With rev-vdW-DF2, we obtain for the band of the C-C stretch of CH bonded to two C and Ru (mixed with the bend of CH bonded to two C and Ru; the highest in wavenumber of 4 such; 2 modes per cell) at the reacting site after the step aniline → NHPh* + H* (aniline dissociates at a bond to H) on clean Ru(0001) (slab model with a cell area of 1.0 nm²) (remark: not checked against measurements; the product may have lower forms) an infrared intensity (per cell, field normal to the surface) of 1.2 km/mol.
Calculations on the band of the symmetric Si-C stretch of CH3 bonded to Si (one mode per cell) at the reacting site after the step S-H* + SiMe3(NMe2) → S-SiMe3* + HNMe2 on SH/H-terminated Ge(100)-(2×1) (one of each per dimer, all SH on the same side of the dimer row) (slab model with a cell area of 1.3 nm²) with rev-vdW-DF2 (remark: not checked against measurements; the product may have lower forms) yield an infrared intensity (per cell, field normal to the surface) of 8.8 km/mol.
With rev-vdW-DF2, we obtain for the band of the bend of OH bonded to Ga and In (the lower in wavenumber of 2 such; one mode per cell) at the reacting site after the step O-H* + O-MoO2Cl* → (O)2MoO2* + HCl (earlier: MoO2Cl2 binds at O-H and loses Cl as HCl) on amorphous InGaZnO4 with 6.9 OH/nm² (slab model with a cell area of 1.2 nm²) (remark: not checked against measurements; one small patch, and a learned potential made the glass; the product may have lower forms) an infrared intensity (per cell, field normal to the surface) of 9.9 km/mol.
With rev-vdW-DF2, we obtain for the band of the bend of OH bonded to Si (the lower in wavenumber of 2 such; 2 modes per cell) at the reacting site before the step Ta-O-H* + HfCl4 → Ta-O-HfCl3* + HCl (earlier: TaCl5 binds at O-H and loses Cl as HCl, then H2O replaces the grafted group's Cl with OH, releasing HCl (four times)) on α-cristobalite SiO2(101) with 4.9 single silanols per nm² (1.6 nm² cell) (remark: not checked against measurements) an infrared intensity (per cell, field normal to the surface) of 25 km/mol.
With rev-vdW-DF2, we obtain for the band of the bend of NH bonded to two Si (one mode per cell) at the reacting site after the step N-HfCl3* + N2H4 → N-HfCl2(NHNH2)* + HCl (earlier: HfCl4 binds at N-H and loses Cl as HCl) on β-Si3N4(0001) with NH2 and NH coverages of 6.0 and 6.0 nm⁻² (slab model with a cell area of 1.5 nm²) (remark: not checked against measurements; the product may have lower forms) an infrared intensity (per cell, field normal to the surface) of 3.8 km/mol.
Calculations on the band of the bend of GeH bonded to three Si (2 modes per cell) at the reacting site after the step Si-H* + MoO2Cl2 → Si-MoO2Cl* + HCl on H-passivated Si0.5Ge0.5(100)-2×1 surface with one H atom per dimer atom (slab model with a cell area of 1.2 nm²) with rev-vdW-DF2 (remark: not checked against measurements; one random arrangement of the alloy; the product may have lower forms) yield an infrared intensity (per cell, field normal to the surface) of 0.1 km/mol.
Calculations on the band of the bend of CH bonded to two C and Ru (mixed with the C-C stretch of CH bonded to two C and Ru; the 3rd highest in wavenumber of 6 such; 2 modes per cell) at the reacting site after the step RuCp2 → Ru(C5H5)* + C5H5* on clean Cu(111) (slab model with a cell area of 0.9 nm²) with rev-vdW-DF2 (remark: not checked against measurements; the product may have lower forms) yield an infrared intensity (per cell, field normal to the surface) of 0.2 km/mol.
Calculations on the band of the wag of AsH2 bonded to Ge (one mode per cell) at the reacting site after the step AsH3(g) → AsH2* + H* (at the two atoms of one dimer (bare Ge and bare Ge)) on clean Si(001)-2×1, with its top two layers of Ge (slab model with a cell area of 2.4 nm²) with r²SCAN+rVV10 (remark: not checked against measurements; the product may have lower forms) yield an infrared intensity (per cell, field normal to the surface) of 3.1 km/mol.